Simulation summary

r²SCAN predicts that Sr2InIrO6 double perovskite has a mean Ir spin magnetic moment including the spin polarization it induces of 2 μB.
r²SCAN+U predicts that MnPtO4 (P21/c) has a mean Mn spin magnetic moment including the spin polarization it induces of 3 μB.
r²SCAN predicts that tetragonal Pd4PtAu (P4/mmm, #123) has a mean Pt spin magnetic moment including the spin polarization it induces of 0.62 μB.
r²SCAN+U gives orthorhombic MnSO4 (Pnma, #62) a mean Mn spin magnetic moment including the spin polarization it induces of 5 μB.
r²SCAN gives orthorhombic LaGdO3 (Pnma, #62) a mean Gd spin magnetic moment including the spin polarization it induces of 7 μB.
r²SCAN+U predicts that rhombohedral PbMo(BO3)2 (R-3, #148) has a mean Mo spin magnetic moment including the spin polarization it induces of 2 μB.
r²SCAN+U+rVV10 predicts that monoclinic Mn(CO3)(SO4) (P21/m, #11) has a mean Mn spin magnetic moment including the spin polarization it induces of 3 μB.
r²SCAN+U predicts that orthorhombic Ti3VO8 (C222, #21) has a mean V spin magnetic moment including the spin polarization it induces of 1 μB.
r²SCAN gives tetragonal Sc2TaFe (P4mm, #99) a mean Fe spin magnetic moment including the spin polarization it induces of 1.47 μB.
r²SCAN+U+rVV10 gives rhombohedral CdMn3Cl8 (R-3m, #166) a mean Mn spin magnetic moment including the spin polarization it induces of 5 μB.
r²SCAN predicts that rhombohedral La2NiPdO6 (R-3, #148) has a mean Ni spin magnetic moment including the spin polarization it induces of 1.92 μB.
r²SCAN+rVV10 predicts that rhombohedral Li2ReCl6 (R-3, #148) has a mean Re spin magnetic moment including the spin polarization it induces of 3 μB.
r²SCAN gives rhombohedral Cs2Y7CBr18 (R-3, #148) a mean C spin magnetic moment including the spin polarization it induces of 0.04 μB.
r²SCAN+U predicts that triclinic RbMnAs2O7 (P-1, #2) has a mean Mn spin magnetic moment including the spin polarization it induces of 4 μB.
r²SCAN+U predicts that tetragonal GaSnMoO6 (P42nm, #102) has a mean Mo spin magnetic moment including the spin polarization it induces of 1 μB.
r²SCAN predicts that triclinic AuRu(SO4)2 (P-1, #2) has a mean Ru spin magnetic moment including the spin polarization it induces of 1 μB.
r²SCAN predicts that rhombohedral LiAc2IrO6 (R-3, #148) has a mean Ir spin magnetic moment including the spin polarization it induces of 2 μB.
r²SCAN+U gives EuIrGe3 (I4mm) a mean Eu spin magnetic moment including the spin polarization it induces of 6.97 μB.
r²SCAN predicts that monoclinic Ca2AlRuO6 (C2/m, #12) has a mean Ru spin magnetic moment including the spin polarization it induces of 2.85 μB.
r²SCAN predicts that YbMn4Al8 (I4/mmm) (remark: With all its spins parallel, the crystal lies 24 meV per spin above this order in r2SCAN, which is far less than in the model. So its spins don't follow the model, and none of these values can be relied on) has a mean Mn spin magnetic moment including the spin polarization it induces of 2.62 μB.
r²SCAN+U gives Rb2Co(H2P2O7)2·2H2O (P-1) a mean Co spin magnetic moment including the spin polarization it induces of 3 μB.
r²SCAN+rVV10 gives triclinic C16H20CuN4O6 (P-1, #2) a mean Cu spin magnetic moment including the spin polarization it induces of 1 μB.
r²SCAN gives hexagonal Sc2C (P63/mmc, #194) a mean Sc spin magnetic moment including the spin polarization it induces of 0.13 μB.
r²SCAN predicts that hexagonal TiVGeC (P63mc, #186) has a mean V spin magnetic moment including the spin polarization it induces of 0.47 μB.